First-principles data

TiSn₂O₄ (P4₂/mbc), Fe dopant on a Sn site (Fe_Sn), 1 in 8 | r²SCAN | total spin moment ms of the cell: 4 Bohr magnetons | maximum site-projected spin moment: 3.332 Bohr magnetons
ZrO2 (C2/m), neutral Zr vacancy (site 2 of 2), 36-atom cell | PBEsol (remark: doubtful: two programs disagree under PBEsol) | total spin moment ms of the cell: 4 Bohr magnetons | maximum site-projected spin moment: 0.605 Bohr magnetons